Relaxed structures from a DFT study of these cases:
- an O vacancy with added Cl near the interface of nitrided SiO2 on the polar faces of 4H-SiC
- an O vacancy near the interface of nitrided SiO2 on the polar faces of 4H-SiC

They can include metastable forms and reference structures, such as a clean host or a free molecule. Learned potentials proposed many of the starting structures, and made any amorphous part.

A periodic cell (C83ClH3N13O61Si122, charge -1), relaxed in r2SCAN:
283
Lattice="11.0972 0 0 -0.4268 11.089 0 -0.4669 -0.38 26.8402" pbc="T T T"
C 7.993 0.71 0.538
C 2.035 2.062 0.709
C 6.346 6.522 0.747
C 3.296 7.292 0.683
C 0.217 7.951 0.671
C 10.139 2.94 0.789
N 5.012 1.385 0.912
C 1.226 5.063 0.859
N 8.382 8.793 0.873
N 5.412 9.573 0.854
N 2.457 10.256 0.931
N 10.551 10.976 0.887
N 7.103 3.615 0.957
N 4.201 4.291 0.962
N 9.261 5.829 0.988
Si 7.11 10.014 1.248
Si 9.737 1.139 1.307
Si 6.687 1.911 1.346
Si 5.034 7.861 1.275
Si 2.002 8.557 1.321
Si 10.054 9.294 1.286
Si 1.584 0.329 1.36
Si 3.766 2.595 1.358
Si 0.773 3.338 1.422
Si 8.786 4.142 1.421
Si 5.849 4.784 1.43
Si 2.953 5.521 1.423
Si 8.058 7.082 1.393
Si 4.146 10.766 1.356
Si -0.149 6.256 1.458
C 1.584 0.387 3.242
C 9.69 1.143 3.204
C 6.716 1.867 3.231
C 3.719 2.601 3.248
C 4.999 7.784 3.185
C 1.998 8.507 3.216
C 10.133 9.248 3.197
C 7.135 10.039 3.173
C 4.148 10.744 3.239
C 0.752 3.344 3.283
C 8.838 4.098 3.284
C 5.862 4.839 3.291
C 2.889 5.575 3.284
C -0.113 6.298 3.305
C 7.987 7.066 3.263
Si 6.705 8.307 3.85
Si 8.844 10.497 3.839
Si 6.282 0.151 3.871
Si 3.293 0.881 3.888
Si 0.306 1.615 3.881
Si 8.413 2.364 3.883
Si 5.432 3.1 3.893
Si 2.461 3.841 3.906
Si 10.553 4.573 3.915
Si 7.564 5.339 3.913
Si 4.588 6.075 3.897
Si 1.597 6.798 3.902
Si 9.696 7.549 3.899
Si 3.715 9.018 3.857
Si 0.727 9.748 3.869
C 8.841 10.494 5.74
C 6.28 0.152 5.767
C 3.294 0.889 5.777
C 0.305 1.623 5.765
C 8.417 2.366 5.769
C 5.436 3.109 5.775
C 2.455 3.851 5.782
C 10.554 4.585 5.788
C 7.562 5.34 5.787
C 4.582 6.081 5.778
C 1.591 6.807 5.787
C 9.692 7.553 5.781
C 6.698 8.294 5.751
C 3.714 9.02 5.76
C 0.731 9.752 5.763
Si 1.584 0.387 6.397
Si 9.694 1.126 6.389
Si 6.712 1.876 6.409
Si 3.732 2.617 6.406
Si 0.744 3.353 6.397
Si 8.838 4.1 6.401
Si 5.854 4.843 6.409
Si 2.879 5.58 6.409
Si -0.124 6.32 6.407
Si 7.982 7.065 6.411
Si 4.998 7.801 6.409
Si 2.011 8.53 6.417
Si 10.121 9.275 6.408
Si 7.132 10.01 6.392
Si 4.145 10.746 6.407
C 1.585 0.388 8.273
C 9.693 1.126 8.259
C 6.709 1.883 8.289
C 3.736 2.626 8.278
C 0.745 3.36 8.264
C 8.832 4.11 8.264
C 5.846 4.848 8.285
C 2.879 5.585 8.284
C -0.13 6.33 8.278
C 7.983 7.065 8.297
C 4.994 7.8 8.297
C 2.007 8.535 8.311
C 10.121 9.284 8.297
C 7.129 10.008 8.275
C 4.142 10.748 8.297
Si -0.119 -0.078 8.949
Si 7.988 0.642 8.919
Si 5.001 1.389 8.938
Si 2.036 2.104 8.886
Si 10.106 2.862 8.856
Si 7.129 3.621 8.921
Si 4.148 4.35 8.94
Si 1.164 5.115 8.888
Si 9.269 5.825 8.937
Si 6.274 6.569 8.936
Si 0.292 8.046 8.95
Si 8.414 8.793 8.933
Si 5.424 9.518 8.937
Si 3.289 7.304 8.95
Si 2.431 10.261 8.953
C 2.049 2.099 10.746
C 10.121 2.875 10.687
C 1.166 5.133 10.75
C -0.126 -0.052 10.845
C 7.977 0.626 10.789
C 5.004 1.396 10.818
C 7.115 3.652 10.79
C 4.144 4.359 10.847
C 9.268 5.817 10.822
C 6.274 6.578 10.832
C 8.416 8.801 10.826
C 5.413 9.51 10.838
C 3.279 7.3 10.856
C 0.279 8.048 10.855
C 2.423 10.259 10.862
Si 0.736 3.361 11.163
Si 6.762 1.921 11.437
Si 8 7.064 11.43
Si 7.123 10.026 11.438
Si 1.576 0.427 11.499
Si 9.639 1.243 11.48
Si 3.716 2.623 11.452
Si 8.853 4.023 11.458
Si 5.863 4.853 11.464
Si 2.843 5.57 11.483
Si -0.133 6.299 11.48
Si 4.986 7.783 11.487
Si 1.982 8.528 11.484
Si 10.118 9.324 11.471
Si 4.147 10.765 11.454
C 0.73 3.354 12.893
C 6.617 1.912 13.311
Si 8.415 2.398 13.324
C 7.998 7.096 13.303
C 7.12 10.053 13.333
C 9.788 1.165 13.425
C 3.687 2.647 13.365
C 8.933 4.16 13.396
C 5.904 4.865 13.388
C 2.829 5.539 13.422
C -0.119 6.292 13.437
C 4.97 7.757 13.415
C 1.97 8.521 13.376
C 10.117 9.337 13.391
C 4.147 10.74 13.352
C 1.606 0.447 13.496
Si 6.266 0.206 13.929
Si 0.376 1.867 13.943
Si 2.22 3.772 13.889
Si -0.368 4.426 13.917
Si 7.658 5.373 13.937
Si 3.685 9.017 13.931
Si 3.345 0.92 13.994
Si 5.414 3.163 13.985
Si 4.554 5.996 14.05
Si 9.679 7.611 13.955
Si 6.703 8.306 13.96
Si 8.816 10.58 13.961
Si 1.569 6.767 14.071
Si 0.718 9.781 14.075
C 0.78 3.356 15.216
H 6.708 8.311 15.444
O 3.651 0.999 15.627
O 7.875 5.526 15.569
O 3.482 8.964 15.562
O 8.537 10.703 15.605
N 6.321 0.469 15.671
O 4.538 5.713 15.701
N 9.493 7.811 15.679
N 5.374 3.147 15.754
N 0.732 9.457 15.837
N 1.619 6.82 15.863
Si 5.066 1.508 16.276
H 0.788 3.34 16.307
Si 2.129 8.459 16.302
Si 7.875 0.543 16.37
Si 8.946 6.369 16.44
Cl 8.678 2.443 16.512
Si 4.992 4.525 16.732
O 10.311 5.476 16.708
Si -0.627 8.8 16.709
Si 0.585 6.27 17.16
O 6.086 5.203 17.735
O 0.023 7.698 17.731
O 3.906 3.933 17.842
O 8.197 6.814 17.782
O 2.593 8.439 17.839
O 7.644 0.135 17.876
O 4.924 1.527 17.9
O 9.752 9.692 17.868
O 1.133 5.641 18.583
Si 6.87 6.341 18.56
Si 4.002 2.582 18.746
O 5.962 7.658 18.837
O 0.298 0.625 18.865
O 2.529 1.96 18.986
Si 10.02 10.451 19.262
Si 2.438 8.814 19.387
O 2.105 10.399 19.439
Si 7.57 0.194 19.459
Si 1.739 0.717 19.604
O 5.955 10.24 19.807
O 9.046 -0.248 19.917
O 7.442 5.726 19.935
Si 0.661 6.336 20.008
Si 5.466 8.698 19.971
O 7.421 1.69 20.071
O 10.126 6.162 20.125
O 1.371 7.807 20.087
O 3.869 8.631 20.104
O 4.629 2.782 20.218
O -0.344 9.772 20.581
Si 8.799 5.464 20.769
O 8.94 3.835 20.896
O 1.414 0.849 21.206
Si 7.919 2.638 21.309
O 1.195 5.615 21.369
O 6.097 8.213 21.378
Si 5.131 2.579 21.734
O 6.561 3.33 21.882
Si 0.218 10.642 21.851
O 5.445 1.037 22.159
O 8.553 6.121 22.22
O 7.6 10.263 22.19
O 8.614 1.717 22.449
Si 6.574 9.099 22.633
O 10.516 -0.028 22.797
O 3.998 3.093 22.75
O 1.279 9.88 22.811
Si 8.951 0.227 22.993
Si 1.296 5.76 22.972
O 2.338 6.908 23.424
O 5.322 9.803 23.36
O 1.839 4.353 23.528
Si 7.729 6.541 23.525
Si 5.284 0.241 23.561
O 7.333 8.097 23.606
O 6.398 5.628 23.666
O -0.096 6.106 23.71
O 3.719 0.226 23.875
Si 3.185 3.635 24.027
Si 2.052 10.339 24.167
O 8.583 -0.029 24.566
O 4.593 7.28 24.639
O 6.132 0.912 24.787
O 4.192 4.649 24.783
Si 5.293 5.825 24.819
O 8.643 6.419 24.828
Si 3.001 7.5 24.767
O 2.606 9.04 24.925
O 1.518 0.099 25.139
O 2.643 2.508 25.051
Si 10.157 6.015 25.091
O -0.051 2.104 25.196
O 8.296 2.354 25.321
Si 7.601 0.867 25.511
O 10.057 4.431 25.454
Si 1.429 1.626 25.681
Si 9.758 2.884 25.814
O 2.546 6.686 26.104
O -0.278 7.139 26.096
O 6.123 5.863 26.196
H 0.811 4.685 26.61

A periodic cell (C83ClH3N13O61Si122, net moment 1 μB), relaxed in r2SCAN:
283
Lattice="11.0972 0 0 -0.4268 11.089 0 -0.4669 -0.38 26.8402" pbc="T T T"
C 7.989 0.706 0.546
C 2.031 2.062 0.714
C 3.291 7.291 0.691
C 0.213 7.95 0.679
C 10.134 2.94 0.796
C 6.344 6.519 0.752
N 5.009 1.383 0.923
C 1.221 5.061 0.864
N 8.378 8.791 0.883
N 5.409 9.571 0.864
N 2.454 10.254 0.94
N 10.548 10.975 0.896
N 7.099 3.612 0.968
N 4.198 4.289 0.971
N 9.255 5.827 1.001
Si 9.733 1.139 1.308
Si 5.031 7.858 1.277
Si 1.998 8.555 1.327
Si 10.05 9.292 1.29
Si 7.107 10.012 1.252
Si 1.581 0.328 1.36
Si 6.684 1.908 1.35
Si 3.762 2.593 1.361
Si 0.769 3.335 1.424
Si 8.782 4.14 1.427
Si 5.846 4.781 1.434
Si 2.949 5.519 1.426
Si 8.053 7.08 1.399
Si 4.143 10.763 1.359
Si -0.153 6.254 1.462
C 1.582 0.385 3.249
C 9.687 1.14 3.212
C 6.713 1.864 3.241
C 4.997 7.78 3.194
C 1.996 8.503 3.225
C 10.13 9.245 3.205
C 7.133 10.036 3.182
C 4.146 10.74 3.247
C 3.717 2.598 3.257
C 0.75 3.34 3.291
C 8.835 4.094 3.295
C 5.86 4.834 3.3
C 2.887 5.57 3.293
C -0.115 6.294 3.313
C 7.984 7.063 3.274
Si 8.841 10.493 3.842
Si 6.28 0.147 3.875
Si 3.291 0.877 3.889
Si 0.303 1.611 3.883
Si 8.411 2.36 3.887
Si 5.43 3.096 3.897
Si 2.457 3.836 3.911
Si 10.551 4.568 3.919
Si 7.561 5.335 3.917
Si 4.588 6.07 3.902
Si 1.595 6.794 3.903
Si 9.694 7.546 3.901
Si 6.703 8.305 3.855
Si 3.714 9.013 3.86
Si 0.725 9.745 3.869
C 6.279 0.148 5.778
C 3.293 0.883 5.785
C 0.303 1.617 5.775
C 8.415 2.361 5.781
C 5.435 3.103 5.786
C 2.451 3.843 5.795
C 10.552 4.579 5.798
C 7.561 5.334 5.798
C 4.584 6.073 5.789
C 1.592 6.801 5.793
C 9.692 7.548 5.787
C 6.698 8.293 5.765
C 3.714 9.014 5.769
C 0.73 9.746 5.768
C 8.839 10.49 5.75
Si 1.584 0.38 6.395
Si 9.693 1.12 6.39
Si 6.71 1.87 6.412
Si 3.731 2.61 6.409
Si 0.739 3.345 6.405
Si 8.837 4.094 6.403
Si 5.856 4.834 6.417
Si 2.879 5.573 6.41
Si -0.124 6.315 6.404
Si 7.981 7.061 6.41
Si 4.998 7.794 6.411
Si 2.011 8.524 6.415
Si 10.121 9.269 6.405
Si 7.131 10.01 6.401
Si 4.144 10.74 6.408
C 1.585 0.379 8.277
C 9.692 1.118 8.271
C 6.71 1.876 8.304
C 3.737 2.616 8.289
C 0.739 3.35 8.287
C 8.831 4.102 8.277
C 5.851 4.834 8.306
C 2.881 5.576 8.29
C -0.128 6.324 8.28
C 7.983 7.06 8.303
C 4.995 7.791 8.303
C 2.009 8.526 8.314
C 10.123 9.276 8.301
C 7.129 10.01 8.297
C 4.142 10.742 8.308
Si -0.116 -0.089 8.935
Si 7.99 0.645 8.934
Si 5.003 1.382 8.941
Si 2.038 2.093 8.886
Si 10.097 2.85 8.867
Si 7.133 3.606 8.934
Si 4.147 4.341 8.944
Si 1.166 5.11 8.887
Si 9.272 5.823 8.921
Si 6.274 6.561 8.938
Si 0.295 8.038 8.945
Si 8.415 8.788 8.932
Si 5.422 9.509 8.94
Si 2.431 10.25 8.949
Si 3.29 7.294 8.951
C 2.049 2.085 10.748
C 10.089 2.851 10.719
C 1.166 5.124 10.749
C -0.11 -0.075 10.847
C 7.992 0.653 10.837
C 5.002 1.385 10.842
C 7.14 3.613 10.831
C 9.276 5.826 10.818
C 6.276 6.561 10.835
C 8.417 8.8 10.824
C 5.413 9.5 10.84
C 4.148 4.346 10.854
C 3.279 7.289 10.859
C 0.282 8.038 10.855
C 2.422 10.248 10.859
Si 0.736 3.351 11.153
Si 8.87 4.093 11.422
Si 7.994 7.069 11.423
Si 7.119 10.015 11.446
Si 1.591 0.414 11.505
Si 9.708 1.164 11.455
Si 6.711 1.891 11.459
Si 3.708 2.619 11.464
Si 5.865 4.838 11.478
Si 2.846 5.559 11.488
Si -0.119 6.298 11.483
Si 4.985 7.767 11.49
Si 1.985 8.515 11.487
Si 10.119 9.3 11.476
Si 4.138 10.742 11.458
C 0.74 3.345 12.878
C 8.909 4.092 13.322
C 8.003 7.082 13.285
C 7.106 10.023 13.328
C 4.134 10.732 13.339
C 9.723 1.191 13.382
C 6.701 1.902 13.355
C 3.694 2.631 13.373
C 5.906 4.845 13.395
C 2.826 5.525 13.427
C -0.125 6.278 13.44
C 4.964 7.736 13.416
C 1.967 8.508 13.374
C 10.11 9.335 13.384
C 1.593 0.438 13.497
Si 6.256 0.166 13.94
Si 0.369 1.863 13.918
Si 8.427 2.412 13.939
Si 2.22 3.759 13.892
Si -0.367 4.41 13.894
Si 7.663 5.361 13.91
Si 6.698 8.275 13.947
Si 3.682 9.006 13.933
Si 3.336 0.907 14.009
Si 5.424 3.141 14.004
Si 9.677 7.607 13.957
Si 8.789 10.563 13.963
Si 4.551 5.972 14.061
Si 1.569 6.756 14.085
Si 0.715 9.767 14.076
C 0.754 3.336 15.197
H 6.72 8.295 15.435
O 7.924 5.524 15.524
O 3.633 0.994 15.633
O 3.483 8.962 15.559
O 8.527 10.647 15.593
N 6.235 0.306 15.679
O 4.545 5.659 15.7
N 9.5 7.803 15.671
N 5.388 3.085 15.761
N 0.731 9.455 15.828
N 1.631 6.821 15.867
Cl 8.623 2.604 15.986
Si 5.072 1.442 16.302
H 0.735 3.315 16.287
Si 2.13 8.463 16.307
Si 8.973 6.354 16.433
Si 7.146 10.69 16.525
Si 5.017 4.478 16.739
O 10.343 5.473 16.696
Si -0.629 8.802 16.705
Si 0.601 6.276 17.174
O 6.127 5.169 17.711
O 0.027 7.707 17.726
O 7.747 0.585 17.805
O 3.928 3.909 17.843
O 8.211 6.791 17.763
O 2.59 8.457 17.837
O 4.905 1.485 17.917
O 9.734 9.693 17.851
Si 6.88 6.329 18.543
O 1.149 5.659 18.595
O 0.306 0.624 18.835
Si 4.008 2.566 18.763
O 5.958 7.643 18.776
O 2.525 1.977 19
Si 10.014 10.466 19.242
Si 7.593 0.31 19.381
Si 2.459 8.838 19.389
O 2.108 10.416 19.443
Si 1.733 0.728 19.604
O 6.002 10.278 19.573
O 9.029 -0.227 19.858
O 7.45 5.746 19.929
Si 5.509 8.751 19.87
Si 0.676 6.357 20.023
O 7.423 1.733 20.127
O 10.139 6.19 20.122
O 1.403 7.824 20.093
O 3.914 8.688 20.059
O 4.649 2.785 20.223
O -0.364 9.786 20.568
Si 8.809 5.498 20.771
O 8.946 3.873 20.92
O 1.39 0.86 21.198
O 6.167 8.314 21.276
Si 7.926 2.684 21.355
O 1.199 5.632 21.382
Si 5.137 2.596 21.748
Si 0.204 10.649 21.844
O 6.557 3.361 21.921
O 5.446 1.052 22.163
O 8.559 6.165 22.215
O 7.577 10.355 22.174
O 8.641 1.778 22.495
Si 6.584 9.153 22.58
O 10.509 -0.019 22.794
O 3.988 3.102 22.75
O 1.269 9.889 22.803
Si 8.953 0.271 23.005
Si 1.297 5.769 22.986
O 5.302 9.801 23.312
O 2.344 6.914 23.436
O 1.836 4.362 23.542
Si 7.729 6.59 23.514
Si 5.276 0.237 23.553
O 7.336 8.147 23.553
O 6.399 5.678 23.664
O -0.097 6.114 23.72
O 3.712 0.229 23.871
Si 3.187 3.647 24.034
Si 2.04 10.347 24.16
O 8.594 -0.018 24.574
O 4.591 7.3 24.676
O 6.129 0.887 24.79
O 4.2 4.663 24.78
Si 5.296 5.845 24.824
O 8.64 6.476 24.821
Si 2.995 7.513 24.78
O 2.586 9.05 24.929
O 1.508 0.114 25.133
O 2.647 2.521 25.064
Si 10.143 6.031 25.092
O -0.054 2.131 25.203
O 8.28 2.357 25.339
Si 7.596 0.864 25.514
O 10.018 4.449 25.461
Si 1.426 1.639 25.679
Si 9.744 2.896 25.817
O 2.534 6.694 26.114
O -0.281 7.141 26.108
O 6.129 5.859 26.203
H 0.803 4.685 26.615

A periodic cell (C83ClH3N13O61Si122, charge -1), relaxed in r2SCAN:
283
Lattice="11.0972 0 0 -0.4268 11.089 0 -0.4669 -0.38 26.8402" pbc="T T T"
C 7.99 0.708 0.545
C 2.033 2.063 0.712
C 3.291 7.291 0.689
C 0.213 7.95 0.677
C 10.136 2.941 0.795
C 6.344 6.518 0.751
N 5.01 1.382 0.922
C 1.223 5.061 0.863
N 8.379 8.79 0.882
N 5.41 9.571 0.863
N 2.455 10.254 0.939
N 10.549 10.975 0.894
N 7.1 3.612 0.968
N 4.199 4.288 0.97
N 9.256 5.827 1
Si 9.734 1.139 1.307
Si 5.032 7.857 1.276
Si 1.999 8.555 1.327
Si 10.051 9.292 1.29
Si 7.109 10.013 1.252
Si 1.582 0.329 1.359
Si 6.686 1.907 1.351
Si 3.763 2.593 1.361
Si 0.77 3.336 1.424
Si 8.783 4.139 1.427
Si 5.847 4.78 1.435
Si 2.95 5.519 1.425
Si 8.054 7.08 1.398
Si 4.144 10.763 1.359
Si -0.153 6.253 1.461
C 1.583 0.384 3.246
C 9.688 1.139 3.21
C 6.714 1.862 3.24
C 4.998 7.778 3.192
C 1.997 8.502 3.223
C 10.131 9.244 3.203
C 7.133 10.034 3.18
C 4.147 10.739 3.245
C 3.718 2.596 3.256
C 0.751 3.339 3.289
C 8.836 4.093 3.293
C 5.861 4.833 3.299
C 2.888 5.569 3.291
C -0.114 6.293 3.31
C 7.985 7.062 3.272
Si 8.842 10.492 3.843
Si 6.281 0.146 3.877
Si 3.292 0.875 3.891
Si 0.304 1.61 3.884
Si 8.412 2.358 3.888
Si 5.431 3.095 3.899
Si 2.459 3.834 3.912
Si 10.552 4.566 3.919
Si 7.562 5.333 3.918
Si 4.588 6.068 3.903
Si 1.596 6.792 3.904
Si 9.695 7.544 3.901
Si 6.704 8.303 3.856
Si 3.715 9.012 3.861
Si 0.726 9.744 3.87
C 8.84 10.487 5.748
C 6.28 0.145 5.775
C 3.294 0.88 5.783
C 0.304 1.614 5.773
C 8.416 2.357 5.778
C 5.437 3.1 5.785
C 2.452 3.84 5.793
C 10.553 4.576 5.795
C 7.562 5.331 5.796
C 4.585 6.07 5.787
C 1.593 6.798 5.79
C 9.693 7.545 5.785
C 6.699 8.29 5.762
C 3.716 9.012 5.766
C 0.731 9.744 5.766
Si 1.584 0.378 6.397
Si 9.694 1.117 6.393
Si 6.712 1.866 6.416
Si 3.732 2.607 6.412
Si 0.74 3.342 6.407
Si 8.838 4.09 6.405
Si 5.857 4.831 6.419
Si 2.881 5.57 6.412
Si -0.122 6.312 6.405
Si 7.983 7.058 6.413
Si 4.999 7.792 6.414
Si 2.012 8.521 6.417
Si 10.122 9.267 6.408
Si 7.132 10.007 6.404
Si 4.145 10.738 6.412
C 1.586 0.376 8.274
C 9.693 1.114 8.269
C 6.711 1.871 8.302
C 3.739 2.612 8.287
C 0.74 3.346 8.284
C 8.832 4.097 8.274
C 5.852 4.83 8.303
C 2.882 5.572 8.287
C -0.126 6.32 8.276
C 7.984 7.056 8.3
C 4.996 7.788 8.301
C 2.01 8.522 8.31
C 10.123 9.273 8.298
C 7.13 10.007 8.294
C 4.143 10.739 8.306
Si -0.115 -0.092 8.94
Si 7.991 0.641 8.94
Si 5.006 1.377 8.946
Si 2.039 2.089 8.889
Si 10.098 2.845 8.87
Si 7.135 3.601 8.938
Si 4.148 4.337 8.948
Si 1.167 5.105 8.889
Si 9.274 5.817 8.922
Si 6.275 6.556 8.941
Si 0.296 8.034 8.948
Si 8.416 8.785 8.936
Si 5.423 9.505 8.946
Si 3.29 7.29 8.953
Si 2.432 10.247 8.953
C 2.051 2.08 10.746
C 10.09 2.845 10.716
C 1.168 5.118 10.746
C -0.109 -0.079 10.845
C 7.993 0.647 10.834
C 5.005 1.381 10.841
C 7.142 3.608 10.828
C 9.279 5.818 10.811
C 6.277 6.555 10.831
C 8.417 8.795 10.82
C 5.415 9.496 10.839
C 4.15 4.341 10.851
C 3.279 7.283 10.853
C 0.282 8.033 10.85
C 2.423 10.244 10.856
Si 0.736 3.345 11.156
Si 8.872 4.086 11.427
Si 7.997 7.062 11.423
Si 1.593 0.409 11.511
Si 9.707 1.156 11.467
Si 6.715 1.884 11.47
Si 3.712 2.613 11.47
Si 5.868 4.832 11.482
Si 2.848 5.555 11.49
Si -0.118 6.293 11.485
Si 4.986 7.763 11.493
Si 1.986 8.511 11.487
Si 10.118 9.295 11.484
Si 7.121 10.011 11.463
Si 4.141 10.738 11.467
C 0.741 3.338 12.878
C 8.91 4.084 13.322
C 8.007 7.07 13.272
C 7.108 10.016 13.329
C 4.136 10.727 13.337
C 9.723 1.183 13.382
C 6.707 1.895 13.354
C 3.697 2.625 13.371
C 5.907 4.838 13.392
C 2.827 5.519 13.423
C -0.123 6.271 13.435
C 4.962 7.729 13.407
C 1.968 8.503 13.368
C 10.11 9.328 13.377
C 1.595 0.433 13.494
Si 0.364 1.854 13.918
Si 2.223 3.751 13.892
Si -0.368 4.403 13.894
Si 7.665 5.355 13.908
Si 6.703 8.267 13.947
Si 3.686 9.004 13.931
Si 6.266 0.156 13.981
Si 3.343 0.9 14.018
Si 8.428 2.4 13.952
Si 5.432 3.13 14.011
Si 9.675 7.604 13.954
Si 8.783 10.554 14.013
Si 4.554 5.97 14.057
Si 1.569 6.753 14.08
Si 0.709 9.761 14.069
C 0.756 3.331 15.194
H 6.726 8.287 15.434
O 7.918 5.523 15.521
O 3.626 1.005 15.637
O 3.473 8.953 15.553
O 8.548 10.614 15.615
N 6.234 0.283 15.685
O 4.545 5.657 15.694
N 9.499 7.795 15.666
N 5.391 3.083 15.762
N 0.725 9.453 15.818
N 1.625 6.818 15.86
Cl 8.633 2.597 15.984
Si 5.103 1.411 16.294
H 0.736 3.311 16.283
Si 2.118 8.464 16.299
Si 8.964 6.355 16.432
Si 7.084 10.42 16.647
Si 5.021 4.474 16.732
O 10.335 5.468 16.691
Si 10.446 8.823 16.696
Si 0.587 6.284 17.163
O 6.124 5.171 17.709
O 0.012 7.711 17.709
O 7.709 0.605 17.768
O 3.927 3.918 17.839
O 8.213 6.778 17.772
O 2.576 8.457 17.83
O 4.893 1.485 17.913
O 9.785 9.719 17.871
Si 6.87 6.334 18.542
O 1.141 5.673 18.589
Si 4.011 2.569 18.748
O 5.933 7.624 18.807
O 0.285 0.683 18.878
O 2.522 1.998 19.008
Si 7.579 0.336 19.326
Si 10 10.507 19.252
Si 2.452 8.857 19.376
O 2.081 10.431 19.422
Si 1.728 0.751 19.609
O 5.989 10.313 19.633
O 9.01 -0.199 19.856
O 7.446 5.741 19.93
Si 5.506 8.777 19.861
Si 0.67 6.378 20.01
O 7.414 1.752 20.117
O 10.135 6.201 20.127
O 1.393 7.844 20.09
O 3.905 8.718 20.052
O 4.647 2.795 20.216
O -0.377 9.821 20.584
Si 8.805 5.5 20.764
O 8.953 3.878 20.928
O 1.423 0.871 21.217
Si 7.923 2.686 21.34
O 6.147 8.32 21.28
O 1.199 5.651 21.373
Si 5.141 2.605 21.733
O 6.559 3.37 21.92
Si 0.209 10.672 21.85
O 5.446 1.064 22.166
O 8.557 6.166 22.213
O 7.61 10.335 22.185
O 8.628 1.781 22.493
Si 6.586 9.155 22.572
O 3.993 3.11 22.745
O 10.526 0.021 22.812
O 1.265 9.894 22.812
Si 8.96 0.28 23
Si 1.298 5.777 22.973
O 5.318 9.817 23.321
O 2.346 6.918 23.436
O 1.836 4.368 23.53
Si 7.724 6.589 23.507
Si 5.281 0.249 23.551
O 7.318 8.14 23.556
O 6.397 5.671 23.667
O -0.093 6.12 23.718
O 3.717 0.232 23.878
Si 3.185 3.652 24.021
Si 2.044 10.351 24.161
O 8.599 -0.005 24.576
O 4.592 7.301 24.683
O 6.128 0.902 24.794
O 4.192 4.668 24.78
Si 5.295 5.844 24.823
O 8.639 6.476 24.816
Si 2.996 7.515 24.78
O 2.589 9.052 24.932
O 1.516 0.116 25.14
O 2.644 2.529 25.057
Si 10.142 6.035 25.085
O -0.052 2.134 25.205
O 8.279 2.369 25.343
Si 7.597 0.872 25.51
O 10.024 4.453 25.461
Si 1.429 1.643 25.677
Si 9.746 2.901 25.816
O 2.531 6.697 26.113
O -0.283 7.144 26.106
O 6.127 5.854 26.203
H 0.804 4.685 26.613
